DFT results

Li2MnP4O12 [#62]
functional: r2SCAN+U
largest spin moment within a sphere: 4.22 μB
best other order less best altermagnet: -0.1 meV per magnetic atom

Ba2ZnGa7 [P-4m2]
functional: r2SCAN meta-GGA
electrons per atom (filled shells, Ba 5p): 5.9
band centre from the Fermi level (filled shells, Ba 5p): -13.50 eV
electrons per atom (filled shells, Zn 3d): 10
band centre from the Fermi level (filled shells, Zn 3d): -7.35 eV
electrons per atom (filled shells, Ga 4s): 1.2
band centre from the Fermi level (filled shells, Ga 4s): -6.30 eV

Nb6OsPt [#200]
functional: r2SCAN meta-GGA
volume: 17.2 Å³ per atom

Ag4In3Sn2 [#12]
functional: r2SCAN meta-GGA
resistivity times mean free path along worst axis: 16.7 ×10⁻¹⁶ Ω m²